First-principles data

At the RPBE on rescaled r2SCAN geometries level, F interstitial migration in orthorhombic nickel monosilicide (Pnma, No. 62) (via a kick-out step in which F replaces a lattice Si atom) (remark: not checked against measurements) shows a 3D migration energy barrier E$_{m}$ without zero-point correction of 0.72 eV and an energy barrier to diffusion in 3D with zero-point vibrational energy from r2SCAN of 0.68 eV.
According to r2SCAN meta-GGA, interstitial Al in amorphous Pd$_{80}$Si$_{20}$ (initially placed in the largest voids and relaxed, averaged over sites) (remark: a learned potential made the glass) has a Bader charge of Al at rest of 2.02 e, a Bader volume of Al at its equilibrium site of 5.5 Å^3, a local moment on the Al atom at its resting site of 0.0 μ_B and a separation of the aluminum atom from its closest neighbor in the relaxed state of 2.41 angstrom.
According to r2SCAN meta-GGA, O on C's site next to a vacancy of Si in 4H-SiC (P63mc) (on the hexagonal site of C and the quasi-cubic site of Si, net spin 1 μB at charge +1 and 2 μB at charge 0) (remark: may be a broken-symmetry spin state; such barriers missed their lab check, and real ones can be far lower) has a hole capture barrier E$_{b}$ (classical, CCD, initial charge state q = 0) of 0.15 eV and a Marcus barrier for hole capture in charge state 0 of 0.15 eV.
At the RPA+rSE@PBEsol//r2SCAN+rVV10 level, AlCl3 adsorbed on α-cristobalite SiO2(101) with 4.9 NH2 per nm² (coverage 0.61 per nm², intact) (remark: not checked against measurements; counts from the monomer, though the vapour can be largely dimers; the surface is metastable, as it has a lower form) shows an adsorbate binding energy E$_{b}$ (more negative = stronger binding) of -2.24 eV.
At the r2SCAN meta-GGA level, an O atom (bonded to 2 Ga and 1 Zn; 3.19 Å from the defect) at an O vacancy holding one H (charge -1; as H on metal; the missing O was bonded to 2 Ga and 1 Zn; nearest metals Ga at 1.2 Å, Ga at 1.8 Å, Zn at 2.5 Å, Ga at 3.3 Å and Ga at 3.3 Å) in amorphous GaZnO_x (Ga/Zn = 5/1) (remark: such values missed their lab check; a learned potential made the glass; metals trap two of the electrons, and in HSE06 such forms are almost never as stable as charge +1) shows a C_Q(¹⁷O) of 5.55 MHz and a η (EFG) of 0.36.
According to PBEsol ΔSCF on r2SCAN geometries, Cd$_\text{Si}$ in c-silicon (charge -2, atom: Si with 3 Si at 2.32 Å and 1 Cd at 2.48 Å, 2.5 Å from the defect) (remark: such values missed their lab check; one k-point can split like atoms by about 0.3 eV; the frozen core may make Si's shifts 10 to 20% too large) has a Si 2p binding energy shift with respect to the pristine bulk of -1.24 eV.
At the scalar-relativistic Hartree-Fock level, the Li + Ir system (two neutral atoms in free space) (state: lowest found, energy reference: free atoms) (remark: not checked against measurements) shows an E$_{int}$ at R = 0.125 Å of 9564.2 eV, an E$_{int}$ at R = 0.15 Å of 6796.2 eV, an E$_{int}$ at R = 0.2 Å of 3748.1 eV, an E$_{int}$ at R = 0.25 Å of 2283.3 eV, an E$_{int}$ at R = 0.3 Å of 1497.0 eV and an E$_{int}$ at R = 0.35 Å of 1025.3 eV.
According to PBE0-D3(BJ) on r2SCAN+rVV10 geometries, one Kr atom in amorphous phase of Si$_{3}$N$_{4}$ (bottleneck site of one supercell, within a ring formed by 5 Si and 5 N atoms, centred 1.85 Å from the closest atom of the undistorted network, shortest contact Kr···Si = 2.23 Å) (remark: not checked against measurements; a learned potential made the glass; bonds of the glass change; a lower path may be missing) has a permeation barrier (highest point on the lowest-barrier path through the glass, relative to the free gas) of 10.1 eV and a diffusion barrier (highest point on the lowest-barrier path through the glass, relative to the lowest-energy site) of 6.87 eV.
According to r2SCAN meta-GGA, wurtzite-type AlN with zinc substituted on 8.33% and titanium on 8.33% of the cation sites (zero external stress, single Al$_{40}$Zn$_{4}$Ti$_{4}$N$_{48}$ SQS cell, concerted ferroelectric switching via layered hexagonal geometry) (remark: not checked against measurements) has a polarization switching barrier of 187.5 meV per formula unit, a total energy change on polarization reversal with the dopant configuration frozen of 3.8 meV per formula unit and a ferroelectric polarization P$_{s}$ along c, half of the total reversal 2P_s of 130.4 μC/cm2.
At the RPBE ΔSCF on r2SCAN+rVV10 geometries level, an S atom (bonded to H and C, and to 2 Mo of the surface) of intact adsorbed MeSH on bare Mo(110) (coverage 0.89 per nm²) (remark: not checked against measurements; at best metastable, as a reacted form is lower) shows a core-level S 2p3/2 binding-energy shift (relative to S bonded to H and C in gaseous MeSH, after adding the adsorbate-free surface's work function) of -0.91 eV.
At the PBEsol on r2SCAN geometries level, interstitial Au in amorphous Zr$_{61}$Ni$_{39}$ (initially placed in the largest voids and relaxed, averaged over sites) (remark: not checked against measurements; a learned potential made the glass) shows a solution energy referenced to bulk Au of -0.85 eV and an E$_{sol}$ at the saddle point of the easiest hop, referenced to bulk Au of 0.06 eV.
At the r2SCAN meta-GGA level, a substrate-free layer, 0.78 nm thick, parallel to the (001) plane of tetragonal molybdenum disilicide (I4/mmm, No. 139) (slab of 6 atomic layers cleaved to leave Si 1.29 Å above the underlying Mo plane on each face, upper face carrying an ordered array of 9.7 O adatoms per nm²) (remark: partly reconstructed from the ideal cut) shows a geometry-optimised interlayer separation (layers 1 and 2 from the top) of 1.759 angstrom, a geometry-optimised interlayer separation (layers 2 and 3 from the top) of 1.192 angstrom and a geometry-optimised interlayer separation (layers 3 and 4 from the top) of 1.337 angstrom.
At the HSE06 hybrid DFT level, a peroxide O-O bond arising from self-trapping of holes (net charge +2) in amorphous In-Ga-Zn-O with [In]:[Ga]:[Zn] = 1:2:1 (remark: a learned potential made the glass; not checked against measurements, and a related check on crystals missed) shows a site-to-site spread (1σ) in the +2/0 transition level for sites at the top of the valence band of 0.23 eV and a std. dev. over VBM sites of the (+2/0) CTL above the VBM of 0.17 eV.
At the rev-vdW-DF2//r2SCAN+rVV10 level, the reaction PH2(tBu) → C4H10P* + H* (by P-H scission, with the H going to the surface's O; PH2(tBu) = (tert-butyl)phosphine) on amorphous Al$_{2}$O$_{3}$ with 7.2×10¹⁴ OH/cm² (supercell area of 1.11 nm²) (remark: not checked against measurements; one patch of a glass that a learned potential made; the slab has a lower form) shows a final-state energy with products adsorbed, relative to reactants at infinite separation of 0.22 eV.
According to r2SCAN meta-GGA, rock salt Al0.67Sc0.33N with Lu on 8.33% of the cation sites (stress-free, one quasi-random Al28Sc16Lu4N48 cell) (remark: not checked against measurements) has an a-axis length of 4.288 angstrom.
According to ωB97M-V//ωB97X-D3(BJ), the gas-phase dissociative electron attachment e⁻ + Cu(hfac) → Cu⁻ + hfac (hfac: hexafluoroacetylacetonato) (remark: not checked against measurements) has a thermodynamic energy threshold E$_{thr}$ at 0 K of 2.68 eV.
At the r2SCAN-D4//ωB97X-D3(BJ) level, the gas-phase dissociative electron attachment e⁻ + InMe2(SiMe3) → InMe(SiMe3) + CH3⁻ (remark: not checked against measurements) shows a thermodynamic energy threshold E$_{thr}$ at 0 K of 2.51 eV.
At the optB88-vdW//rev-vdW-DF2 level, the reaction Ir(acac)(CO)2(g) + 10 H2O(g) → Ir(s) + 7 CO2(g) + 27/2 H2(g) (acac: acetylacetonate) (remark: this method missed its lab check, putting depositions too far uphill) shows an electronic energy of reaction of 3.79 eV, a Gibbs free energy of reaction at 200 °C and 1 bar partial pressure of each gas of -3.50 eV, a Gibbs free energy of reaction at 300 °C and 1 bar partial pressure of each gas of -4.50 eV and a Gibbs free energy of reaction at 400 °C and 1 bar partial pressure of each gas of -5.55 eV.
At the r2SCAN with half a core hole level, an O atom (of a hydroxyl; neighbours Ga at 1.91 Å (which has 5 O), In at 2.23 Å (6 O), Zn at 2.24 Å (6 O); H at 0.994 Å; 0.99 Å from the defect) at interstitial H (charge +1; as a hydroxyl; nearest metals Ga at 2.3 Å, Zn at 2.5 Å, In at 2.6 Å, In at 2.9 Å and Ga at 2.9 Å) in amorphous mixed oxide of indium, gallium and zinc in the atomic proportions 1:3:6 (broadened by 1 eV, energy scale aligned to the experimental peak of ZnO) (remark: such values missed their lab check; a learned potential made the glass) shows an O K-edge absorption onset at a cross section of 0.25 Mb of 533.82 eV, a center of gravity of the O K-edge absorption from 528 to 548 eV of 540.53 eV, a photon energy of the 1st of 3 absorption maxima at the oxygen K edge of 535.7 eV, an O K-edge XAS peak position (peak 2 of 3) of 540.4 eV and an energy of the 3rd of 3 absorption maxima at the oxygen K edge of 546.5 eV.
At the r2SCAN+rVV10 level, the reaction Si-N + HCl → Si-Cl + H-N of one molecule with one Si-N bond in amorphous SiOCN network in which 11% of the atoms are hydrogen (simulation cell Si$_{40}$O$_{40}$N$_{18}$C$_{10}$H$_{14}$) (at one 1.72 Å bond picked for a low transition state, with the attacked Si bonded to 1 O and 3 N, and the leaving N to 1 H and 2 Si at angles of 116° and 116° to the bond, in the product) (remark: the glass is a bond-switching model; the attacked bond doesn't fully break) shows a net Bader charge of the silicon atom under attack of 3.10 e, a Bader charge of the leaving nitrogen of -1.73 e, a Bader charge q of the Cl from the incoming molecule of -0.76 e and an atoms-in-molecules (AIM) net charge of the transferred hydrogen of 0.49 e.
At the HSE06 hybrid DFT level, O_i in a-In-Ga-O (In:Ga = 1:1) (at a site where it rests at charge 0 as a peroxide ion, with O bonded to Ga at 1.93 Å, and O bonded to Ga at 1.87 Å, Ga at 1.91 Å) (remark: a learned potential made the glass; not checked against measurements, and a related check on crystals missed; a single hole may be bound too weakly; one site in one model) shows a charge-state transition level (0/−) under the CBM of 0.82 eV, a charge-state transition level (−/2−) under the CBM of 1.16 eV, a charge-state transition level (0/−) referenced to the VBM of 1.82 eV and a charge-state transition level (−/2−) referenced to the VBM of 1.48 eV.
At the transition-state theory on rev-vdW-DF2//r2SCAN+rVV10 level, the reaction [C4H9S]* + HfCp2Me2 → Me* + [C4H9S]Hf(C5H5)2Me (HfCp2Me2 = bis(cyclopentadienyl)dimethylhafnium) at a full inhibitor layer of butanethiol (bound by BuSH + OH* → C4H9S* + H2O; 3.3 per nm²) on amorphous HfO$_{2}$ with 6.7×10¹⁴ OH/cm² (at a gas pressure of 10 Pa, in a 1.19 nm² simulation cell) (remark: not checked against measurements; an unconfirmed saddle; one patch of a glass that a learned potential made; the separated products may be too high; with estimated vibrations) shows a log10 of the site-normalized net reaction rate in s⁻¹ at 150 °C, with competing channels neglected of -11.7, a log10 of the site-normalized net reaction rate in s⁻¹ at 250 °C, with competing channels neglected of -10.0 and a log10 of the site-normalized net reaction rate in s⁻¹ at 350 °C, with competing channels neglected of -8.9.
At the HSE06 on r2SCAN geometries level, an O atom (bonded to 2 In and 1 Ga; 3.09 Å from the defect) at an O vacancy holding one H (charge -1; as H on metal; the missing O was bonded to 2 In and 2 Zn; nearest metals Zn at 1.8 Å, In at 2.1 Å, Zn at 2.1 Å, In at 2.4 Å and Ga at 3.3 Å) in InGaZnO$_{4}$ (amorphous, quench rate = 270 K/ps) (remark: such values missed their lab check; a learned potential made the glass; it may ionize in a larger cell; metals trap two of the electrons, and in HSE06 such forms are almost never as stable as charge +1) shows a C_Q(¹⁷O) of 5.04 MHz.
At the r2SCAN-D4/SMD//B3LYP-D4 level, aqueous Ge-H scission on germanium (GeH(GeH$_{3}$)$_{2}$-H cluster) with F⁻ as the etching species (direct mechanism with no adduct intermediate, 4 additional explicit waters, etchant concentration 1 mol/L) (remark: this method missed its lab check; ωB97M-V's barriers for Ge and SiGe are far above those from measured etch rates) shows a largest free energy barrier at 25 °C measured from the reactants or any preceding minimum of 151.3 kJ mol⁻¹ and a log₁₀(k$_{TST}$/s⁻¹) per bond (25 °C, [etchant] = 1 M) of -13.7.
At the PBE0-D3(BJ)//ωB97X-D3(BJ) level, the gas-phase dissociation GaH3(PH3) → GaH2(PH3) + H (remark: not checked against measurements) shows a dissociation energy at 0 K of 3.27 eV.
At the r2SCAN-D4//ωB97X-D3(BJ) level, the gas-phase dissociative ionization e⁻ + Ni(CO)3(CNMe) → Ni(CO)2(CNMe) + CO⁺ + 2 e⁻ (CNMe: methyl isocyanide) (remark: not checked against measurements) shows a thermodynamic energy threshold E$_{thr}$ at 0 K of 15.21 eV.
At the r2SCAN meta-GGA level, H_i in a-Ga-Zn-O (Ga:Zn = 2:1) (q = -1, hydroxyl with O–Ga = 1.89 Å and O–Zn = 2.07 Å, next O at 2.49 Å from H) (remark: a learned potential made the glass; this method's wavenumbers just missed their lab check) shows a harmonic wavenumber of the O–H stretching mode of 3711 cm^-1, an O–H bond distance of 0.968 angstrom and a net charge on H by Bader partitioning of 0.59 e.
According to scalar-relativistic LDA, an isolated pair of neutral Bi atoms (lowest electronic state found, relative to the separate atoms) (remark: not checked against measurements) has an E$_{int}$ at R = 1 Å of 460.3 eV and an E$_{int}$ at R = 1.1 Å of 293.7 eV.
According to r2SCAN+rVV10, GaN, layered hexagonal, buckling suppressed by constraint, Sc dopant on 25% of cation sites (lattice-matched in plane to wurtzite (0001), biaxially strained by 0%, one SQS supercell (Ga$_{36}$Sc$_{12}$N$_{48}$)) has a V per cation of 22.59 Å^3, a c/a axial ratio of 1.496 and an in-plane film stress, averaged over the two in-plane directions (tensile > 0) of -20.1 GPa.
According to scalar-relativistic LDA, the Co + I system (two neutral atoms in free space) (state: lowest found, energy reference: free atoms) (remark: not checked against measurements) has an E$_{int}$ at R = 1.3 Å of 36.99 eV, an E$_{int}$ at R = 1.4 Å of 22.19 eV, an E$_{int}$ at R = 1.5 Å of 12.64 eV, an E$_{int}$ at R = 1.6 Å of 6.428 eV, an E$_{int}$ at R = 1.8 Å of -0.184 eV and an E$_{int}$ at R = 2 Å of -2.868 eV.
At the GGA-PBEsol level, As$_\text{i}$ in bixbyite indium oxide (Ia-3, No. 206) (charge state +3) (remark: rough, as an atom is too loosely held to be harmonic) shows a longitudinal force constant Φ$_{L}$(As–O) for the 3 O atoms nearest to As of 11.9 eV/Å² and an As–O stretching force constant for the 4th to 6th nearest O atoms of -0.3 eV/Å².
According to r2SCAN-D4//ωB97X-D3(BJ), the gas-phase dissociative ionization e⁻ + ScCl2(OiPr) → ScCl(OiPr)⁺ + Cl + 2 e⁻ (remark: not checked against measurements) has a thermodynamic energy threshold E$_{thr}$ at 0 K of 11.40 eV.